Calculated properties

formula  space group  system  method  remark  result
InTi2  #194  -  HISS  -  volume 18.1 Å³ per atom
TlKSrO2  #12  -  HSE12  doubtful: it includes the strain energy of another functional's geometry  mixing enthalpy with respect to R-3m SrTl2O2 and R-3m SrK2O2 -156.8 meV/atom
MgSr2Sb2  #36  -  r2SCAN  -  unit cell dimension a 4.775 Å; lattice parameter b 17.89 Å; lattice parameter c 8.033 Å; theoretical density 4.290 g/cc; average nearest-neighbor distance 3.053 Å
MgScTiCSn  Pmmm  +0.75% uniaxial strain along [010]  PBEsol  -  DOS within ~0.2 eV of EF 0.590 states/eV per atom; elastic strain energy 0.554 meV/atom; uniaxial stress (tension positive) 1.347 GPa
L12 Mn3Ge  Pm-3m  +1.2% uniaxial strain along [001]  LAK  doubtful  elastic strain energy 0.172 meV/atom; uniaxial stress (tension positive) 0.402 GPa
BiCa4S2I  #139  -  PBEsol  -  heat of formation -1.58 eV/atom
ordered Sn0.5Si0.5P  #122  -  PET-MAD-S 1.6 (machine-learned potential)  -  lowest zone-center optical phonon frequency (negative if imaginary) 43.09 cm-1
IrRuMoO6  #156  +0.5% (0001) biaxial strain  HSE12s  -  volume 9.4 Å³ per atom